## gaseous AlMe2(dmp), name: (3-dimethylaminopropyl)dimethylaluminium
G0W0@ωB97X-D3(BJ)//ωB97X-D3(BJ) results
remark: not checked against measurements
ionization energy of occupied level 2, counted from the highest, degenerate levels grouped: 9.2 eV
ionization energy of occupied level 3, counted from the highest, degenerate levels grouped: 10.4 eV
ionization energy of occupied level 4, counted from the highest, degenerate levels grouped: 11.8 eV
ionization energy of occupied level 5, counted from the highest, degenerate levels grouped: 11.9 eV
ionization energy of occupied level 6, counted from the highest, degenerate levels grouped: 12.6 eV
ionization energy of occupied level 7, counted from the highest, degenerate levels grouped: 12.9 eV

## gaseous In(OH), name: hydroxoindium
G0W0@ωB97X-D3(BJ)//ωB97X-D3(BJ) results
remark: not checked against measurements
ionization energy of occupied level 2, counted from the highest, degenerate levels grouped: 10.4 eV
ionization energy of occupied level 3, counted from the highest, degenerate levels grouped: 11.6 eV
ionization energy of occupied level 4, counted from the highest, degenerate levels grouped: 15.3 eV
ionization energy of occupied level 5, counted from the highest, degenerate levels grouped: 24.2 eV
ionization energy of occupied level 6, counted from the highest, degenerate levels grouped: 24.6 eV
ionization energy of occupied level 7, counted from the highest, degenerate levels grouped: 29.0 eV